Calculated properties

Formula, Case, Theory, Remark, Result
dissociation of adsorbed Mo(CH2CCH2) into Mo* and CH2CCH2* on Mo(111), -, optB88-vdW//rev-vdW-DF2, this method puts whole depositions too far uphill, ΔE_r (each adsorbed species calculated separately) 0.17 eV
non-crystalline SiO2 with 4.1 surface OH per nm², "reaction O-H* + (O)2Zr(C5H5)(NMe2)* → (O)3Zr(C5H5)* + HNMe2 (later ligand exchange; following O-H* + ZrCp(NMe2)3 → O-Zr(C5H5)(NMe2)2* + HNMe2 and then O-H* + O-Zr(C5H5)(NMe2)2* → (O)2Zr(C5H5)(NMe2)* + HNMe2; the grafted Zr is bonded to two O of the surface), 1.45 nm² slab cell", rev-vdW-DF2//r²SCAN+rVV10, not checked against measurements; may be largely strain; one patch of a glass that a learned potential made, "overall reaction energy, products separated 0.29 eV; reaction energy to the adsorbed products, before desorption -0.27 eV; energy of desorption of the gaseous product 0.56 eV"
dissociation of adsorbed Ta(NH2)Br3 to adsorbed TaBr3 and NH2 on N-terminated ε-TaN(10-11), -, r²SCAN+rVV10//rev-vdW-DF2, this method puts whole depositions too far uphill, ΔE_r (each adsorbed species calculated separately) -0.57 eV
CCOH(a) → CCO(a) + H(a) on the Ru(10-15) facet, -, rev-vdW-DF2, not checked against measurements, ΔE_r (each adsorbed species calculated separately) -0.37 eV